DFT (PBEsol) gives polar orthorhombic (Pca21) Hf0.5Zr0.5O2 with Mg on 3.12% of the cation sites and compensating vacancies on 1.56% of the O sites ((001) film at +1% biaxial strain, one quasi-random Zr16Hf15MgO63 cell, single domain, axis 1 the long one and 3 along the polarization as counted from fluorite) (remark: not checked against measurements) an elastic constant C44 of 78 GPa, an elastic constant C55 of 72 GPa and an elastic constant C66 of 106 GPa.

r2SCAN meta-GGA predicts that La,Ge-codoped polar orthorhombic (Pca2_1) ZrO2 with La on 6.25% and Ge on 3.12% of the cation sites and compensating vacancies on 1.56% of the O sites (mechanically free, single Zr29La2GeO63 SQS, monodomain, long axis as 1, polarization as 3, sign of P taken from the fluorite reference) (remark: not checked against measurements) has an elastic constant C44 of 60 GPa, an elastic constant C55 of 54 GPa and an elastic constant C66 of 83 GPa.

DFT (PBEsol) predicts that polar orthorhombic (Pca21) ZrO2 with Be on 3.12% of the cation sites and compensating vacancies on 1.56% of the O sites ((001) film at 0% biaxial strain, one quasi-random Zr31BeO63 cell, single domain, axis 1 the long one and 3 along the polarization as counted from fluorite) (remark: not checked against measurements) has an elastic constant C44 of 75 GPa, an elastic constant C55 of 67 GPa and an elastic constant C66 of 105 GPa.

DFT-LDA gives polar orthorhombic (Pca21) ZrO2 with C on 6.25% of the cation sites (stress-free, one quasi-random Zr30C2O64 cell, single domain, axis 1 the long one and 3 along the polarization as counted from fluorite) (remark: not checked against measurements) an elastic constant C44 of 73 GPa, an elastic constant C55 of 75 GPa and an elastic constant C66 of 105 GPa.

DFT-LDA predicts that the polar Pca2₁ phase of ZrO2 with 6.25 cat.% Ce (one Zr30Ce2O64 quasi-random supercell as a single-domain (001) film, equibiaxial strain of +3%, Voigt axes set with 1 on the long axis and 3 on the polarization vector counted from the fluorite structure) (remark: not checked against measurements) has an elastic constant C44 of 78 GPa, an elastic constant C55 of 64 GPa and an elastic constant C66 of 91 GPa.

DFT-LDA predicts that polar orthorhombic HfO2 (space group 29) with cation-site La at 6.25% and compensating O vacancies on 1.56% of the O sublattice (one Hf30La2O63 quasi-random supercell as a single-domain (111) film, equibiaxial strain of -1%, Voigt axes set with 1 on the long axis and 3 on the polarization vector counted from the fluorite structure) (remark: not checked against measurements) has an elastic constant C44 of 93 GPa, an elastic constant C55 of 92 GPa and an elastic constant C66 of 126 GPa.

HSE06 hybrid DFT gives polar o-phase ZrO2 with Si replacing 6.25% of the cations plane by plane, in adjacent cation planes normal to its b axis (fully relaxed Zr30Si2O64 supercell, single-domain, x_1 along the long axis and x_3 along P, with P referenced to fluorite) (remark: not checked against measurements) an elastic constant C44 of 71 GPa, an elastic constant C55 of 50 GPa and an elastic constant C66 of 90 GPa.

r²SCAN+rVV10 gives polar orthorhombic Hf0.5Zr0.5O2 (space group 29) with cation-site Gd at 12.5% and compensating O vacancies on 3.12% of the O sublattice (one Hf14Zr14Gd4O62 quasi-random supercell as a single-domain (111) film, equibiaxial strain of -2%, Voigt axes set with 1 on the long axis and 3 on the polarization vector counted from the fluorite structure) (remark: not checked against measurements) an elastic constant C44 of 78 GPa, an elastic constant C55 of 76 GPa and an elastic constant C66 of 103 GPa.

DFT (PBEsol) gives polar orthorhombic ZrO2 (space group 29) with cation-site Sm at 6.25% and compensating O vacancies on 1.56% of the O sublattice (mechanically free, single Zr30Sm2O63 SQS, monodomain, long axis as 1, polarization as 3, sign of P taken from the fluorite reference) (remark: not checked against measurements) an elastic constant C44 of 76 GPa, an elastic constant C55 of 72 GPa and an elastic constant C66 of 104 GPa.

HSE06 hybrid DFT gives polar orthorhombic (Pca21) ZrO2 with Ba on 6.25% of the cation sites and W on 6.25% of the cation sites (stress-free, one quasi-random Zr28Ba2W2O64 cell, single domain, axis 1 the long one and 3 along the polarization as counted from fluorite) (remark: not checked against measurements; the polar phase is strongly distorted) an elastic constant C44 of 52 GPa, an elastic constant C55 of 35 GPa and an elastic constant C66 of 70 GPa.

r²SCAN+rVV10 gives the polar Pca2₁ phase of Hf0.5Zr0.5O2 with 9.38 cat.% Si (mechanically free, single Zr15Hf14Si3O64 SQS, monodomain, long axis as 1, polarization as 3, sign of P taken from the fluorite reference) (remark: not checked against measurements) an elastic constant C44 of 72 GPa, an elastic constant C55 of 45 GPa and an elastic constant C66 of 90 GPa.

r2SCAN meta-GGA gives the polar Pca2₁ phase of Hf0.25Zr0.75O2 with 6.25 cat.% Ge (mechanically free, single Zr23Hf7Ge2O64 SQS, monodomain, long axis as 1, polarization as 3, sign of P taken from the fluorite reference) (remark: not checked against measurements) an elastic constant C44 of 78 GPa, an elastic constant C55 of 55 GPa and an elastic constant C66 of 96 GPa.

r2SCAN meta-GGA predicts that polar orthorhombic Hf0.5Zr0.5O2 (space group 29) with cation-site Er at 6.25% and compensating O vacancies on 1.56% of the O sublattice (one Hf15Zr15Er2O63 quasi-random supercell as a single-domain (111) film, equibiaxial strain of -2%, Voigt axes set with 1 on the long axis and 3 on the polarization vector counted from the fluorite structure) (remark: not checked against measurements) has an elastic constant C44 of 86 GPa, an elastic constant C55 of 84 GPa and an elastic constant C66 of 121 GPa.

DFT (PBEsol) predicts that polar orthorhombic (Pca21) Hf0.5Zr0.5O2 with In on 6.25% of the cation sites and Ta on 6.25% of the cation sites (stress-free, one quasi-random Hf14Zr14In2Ta2O64 cell, single domain, axis 1 the long one and 3 along the polarization as counted from fluorite) (remark: not checked against measurements) has an elastic constant C44 of 84 GPa, an elastic constant C55 of 84 GPa and an elastic constant C66 of 122 GPa.

DFT-LDA predicts that polar orthorhombic (Pca21) HfO2 with Ce on 12.5% of the cation sites ((001) film at +2% biaxial strain, one quasi-random Hf28Ce4O64 cell, single domain, axis 1 the long one and 3 along the polarization as counted from fluorite) (remark: not checked against measurements) has an elastic constant C44 of 85 GPa, an elastic constant C55 of 76 GPa and an elastic constant C66 of 107 GPa.

DFT-LDA gives the polar Pca2₁ phase of Hf0.5Zr0.5O2 with 3.12 cat.% Ti (mechanically free, single Zr16Hf15TiO64 SQS, monodomain, long axis as 1, polarization as 3, sign of P taken from the fluorite reference) (remark: not checked against measurements) an elastic constant C44 of 90 GPa, an elastic constant C55 of 96 GPa and an elastic constant C66 of 136 GPa.

DFT-LDA predicts that polar orthorhombic Hf0.5Zr0.5O2 (space group 29) with cation-site Sc at 12.5% and compensating O vacancies on 3.12% of the O sublattice (one Hf14Zr14Sc4O62 quasi-random supercell as a single-domain (111) film, equibiaxial strain of 0%, Voigt axes set with 1 on the long axis and 3 on the polarization vector counted from the fluorite structure) (remark: not checked against measurements; the polar phase is strongly distorted) has an elastic constant C44 of 67 GPa, an elastic constant C55 of 57 GPa and an elastic constant C66 of 92 GPa.

HSE06 hybrid DFT predicts that polar orthorhombic ZrO2 (space group 29) with cation-site Bi at 12.5% and compensating O vacancies on 3.12% of the O sublattice (mechanically free, single Zr28Bi4O62 SQS, monodomain, long axis as 1, polarization as 3, sign of P taken from the fluorite reference) (remark: not checked against measurements) has an elastic constant C44 of 75 GPa, an elastic constant C55 of 45 GPa and an elastic constant C66 of 88 GPa.

DFT-LDA predicts that polar orthorhombic Hf0.5Zr0.5O2 (space group 29) with cation-site Gd at 6.25% and compensating O vacancies on 1.56% of the O sublattice (one Hf15Zr15Gd2O63 quasi-random supercell as a single-domain (001) film, equibiaxial strain of +3%, Voigt axes set with 1 on the long axis and 3 on the polarization vector counted from the fluorite structure) (remark: not checked against measurements) has an elastic constant C44 of 79 GPa, an elastic constant C55 of 60 GPa and an elastic constant C66 of 91 GPa.

r2SCAN meta-GGA gives Pca2₁ ZrO2 ((101) film, equibiaxial strain -2%, single domain, long axis labelled 1, polarization axis labelled 3 with its sense taken from the fluorite parent) (remark: not checked against measurements) an elastic constant C44 of 92 GPa, an elastic constant C55 of 92 GPa and an elastic constant C66 of 135 GPa.

DFT (PBEsol) gives polar orthorhombic (Pca21) Hf0.5Zr0.5O2 with La on 6.25% of the cation sites and F on 3.12% of the anion sites (mechanically free, single Hf15Zr15La2O62F2 SQS, monodomain, long axis as 1, polarization as 3, sign of P taken from the fluorite reference) (remark: not checked against measurements) an elastic constant C44 of 80 GPa, an elastic constant C55 of 76 GPa and an elastic constant C66 of 112 GPa.

r2SCAN meta-GGA gives La,Al-codoped polar orthorhombic (Pca2_1) ZrO2 with La on 3.12% and Al on 3.12% of the cation sites and compensating vacancies on 1.56% of the O sites (mechanically free, single Zr30LaAlO63 SQS, monodomain, long axis as 1, polarization as 3, sign of P taken from the fluorite reference) (remark: not checked against measurements) an elastic constant C44 of 83 GPa, an elastic constant C55 of 79 GPa and an elastic constant C66 of 109 GPa.

r²SCAN+rVV10 predicts that polar orthorhombic Hf0.5Zr0.5O2 (space group 29) with cation-site Sr at 3.12% and compensating O vacancies on 1.56% of the O sublattice (one Zr16Hf15SrO63 quasi-random supercell as a single-domain (111) film, equibiaxial strain of -3%, Voigt axes set with 1 on the long axis and 3 on the polarization vector counted from the fluorite structure) (remark: not checked against measurements) has an elastic constant C44 of 92 GPa, an elastic constant C55 of 97 GPa and an elastic constant C66 of 129 GPa.

DFT-LDA predicts that polar orthorhombic (Pca21) ZrO2 with Lu on 12.5% of the cation sites and compensating vacancies on 3.12% of the O sites (stress-free, one quasi-random Zr28Lu4O62 cell, single domain, axis 1 the long one and 3 along the polarization as counted from fluorite) (remark: not checked against measurements; the polar phase is strongly distorted; the atoms moved further after the cell was relaxed, which leaves some stress) has an elastic constant C44 of 49 GPa, an elastic constant C55 of 49 GPa and an elastic constant C66 of 94 GPa.

r2SCAN meta-GGA predicts that polar orthorhombic (Pca21) Hf0.5Zr0.5O2 with uncompensated vacancies on 3.12% of the O sites ((111) film at 0% biaxial strain, one quasi-random Hf16Zr16O62 cell, single domain, axis 1 the long one and 3 along the polarization as counted from fluorite) (remark: not checked against measurements) has an elastic constant C44 of 90 GPa, an elastic constant C55 of 89 GPa and an elastic constant C66 of 129 GPa.

DFT (PBEsol) gives polar orthorhombic Hf0.5Zr0.5O2 (space group 29) with cation-site Zn at 3.12% and compensating O vacancies on 1.56% of the O sublattice (one Zr16Hf15ZnO63 quasi-random supercell as a single-domain (001) film, equibiaxial strain of 0%, Voigt axes set with 1 on the long axis and 3 on the polarization vector counted from the fluorite structure) (remark: not checked against measurements) an elastic constant C44 of 79 GPa, an elastic constant C55 of 79 GPa and an elastic constant C66 of 114 GPa.

r2SCAN meta-GGA gives polar orthorhombic (Pca21) HfO2 with N on 3.12% of the anion sites and F on 3.12% of the anion sites (fully relaxed Hf32O60N2F2 supercell, single-domain, x_1 along the long axis and x_3 along P, with P referenced to fluorite) (remark: not checked against measurements) an elastic constant C44 of 93 GPa, an elastic constant C55 of 91 GPa and an elastic constant C66 of 131 GPa.

r²SCAN+rVV10 gives ZrO2 in the polar orthorhombic phase (space group Pca2_1, No. 29) with uncompensated V_O on 3.12% of O sites (fully relaxed Zr32O62 supercell, single-domain, x_1 along the long axis and x_3 along P, with P referenced to fluorite) (remark: not checked against measurements) an elastic constant C44 of 87 GPa, an elastic constant C55 of 90 GPa and an elastic constant C66 of 127 GPa.

r²SCAN+rVV10 predicts that polar orthorhombic (Pca21) HfO2 with La on 3.12% of the cation sites and F on 1.56% of the anion sites (mechanically free, single Hf31LaO63F SQS, monodomain, long axis as 1, polarization as 3, sign of P taken from the fluorite reference) (remark: not checked against measurements) has an elastic constant C44 of 95 GPa, an elastic constant C55 of 96 GPa and an elastic constant C66 of 135 GPa.

r²SCAN+rVV10 gives the polar Pca2₁ phase of ZrO2 with 3.12 cat.% Ge (mechanically free, single Zr31GeO64 SQS, monodomain, long axis as 1, polarization as 3, sign of P taken from the fluorite reference) (remark: not checked against measurements) an elastic constant C44 of 83 GPa, an elastic constant C55 of 80 GPa and an elastic constant C66 of 116 GPa.

DFT (PBEsol) predicts that polar orthorhombic ZrO2 (space group 29) with cation-site Zn at 3.12% and compensating O vacancies on 1.56% of the O sublattice (one Zr31ZnO63 quasi-random supercell as a single-domain (001) film, equibiaxial strain of -2%, Voigt axes set with 1 on the long axis and 3 on the polarization vector counted from the fluorite structure) (remark: not checked against measurements) has an elastic constant C44 of 77 GPa, an elastic constant C55 of 83 GPa and an elastic constant C66 of 125 GPa.

DFT (PBEsol) gives the polar Pca2₁ phase of Hf0.5Zr0.5O2 with 6.25 cat.% Ce (one Hf15Zr15Ce2O64 quasi-random supercell as a single-domain (111) film, equibiaxial strain of -2%, Voigt axes set with 1 on the long axis and 3 on the polarization vector counted from the fluorite structure) (remark: not checked against measurements) an elastic constant C44 of 85 GPa, an elastic constant C55 of 89 GPa and an elastic constant C66 of 126 GPa.